Simulation summary

Si vacancy near the interface of a SiO2 layer on 4H-SiC(1-100), 4-fold C-coordinated site in 4H-SiC, 5.5 Å away from interface 1
functional: TASK
remark: one site in one model; the same calculation in HSE06 missed its lab check
effective correlation energy U (charge -2): 0.51 eV
effective correlation energy U (charge -3): 0.45 eV